Calculated properties

We ran DFT-PBEsol on hexagonal MoN (10-10) (space group P6₃/mmc, no. 194) (film thickness 7.4 Å) and found that its density of states within about 0.2 eV of the Fermi level is 0.603 states/eV per atom.

We ran PBE+D3(BJ) on a Sb atom occupying a S lattice site (next to 3 Re) in hexagonal ReSnS₄ (space group P-6m2, no. 187) (substitution level 1/16) and found that its substitution energy is 0.32 eV.

When tetragonal Cu₂YGe₂ (100) (space group I4/mmm, no. 139) (film thickness 6.0 Å) is calculated with DFT-PBE, the density of states within about 0.2 eV of the Fermi level is 0.559 states/eV per atom.

When an atomically thin sheet of hexagonal MoSeTe (space group P6₃mc, no. 186) (1-layer slab) is calculated with DFT (LDA) (remark: doubtful), the electron affinity is 4.34 eV.

When a neutral Al antisite on the Ni site in tetragonal Al₃Ag₂Ni (space group P4/mmm, no. 123) (24-atom supercell, referenced to the pure elements) is calculated with DFT-PBE, the formation energy is 2.73 eV.

When monoclinic In₂AlP₂As (space group Cm, no. 8) is calculated with DFT-PBE, the formation energy is -0.34 eV/atom.

When monoclinic Ca₂Si₂As₃Br₃ (010) (space group Cm, no. 8) (film thickness 6.2 Å) is calculated with DFT-PBEsol, the ionization energy is 5.33 eV.

We ran revPBE on trigonal Ni₂Pd (10-10) (space group P-3m1, no. 164) (film thickness 11.4 Å) and found that its net magnetic moment is 0.59 μB/atom.

We ran DFT-PBE on RuNiAl2 (space group P4/mmm) and found that its density of states within about 0.2 eV of the Fermi level is 0.348 states/eV per atom and its mean Fermi velocity is 5.325 10⁵ m/s.

We ran DFT-PBEsol on tetragonal Cd₂TeSe (space group P-4m2, no. 115) and found that its volume is 31.3 Å³/atom.

We ran DFT (LDA) on an atomically thin sheet of triclinic As₂S₃ (space group P-1, no. 2) (1-layer slab) and found that its electron affinity is 3.78 eV.

When a Cd atom occupying an In lattice site in wurtzite InN (doped with 5.56% cadmium) is calculated with WC (remark: doubtful), the net spin moment of the cell is 0.000 μB and the largest spin moment on one atom is 0.000 μB.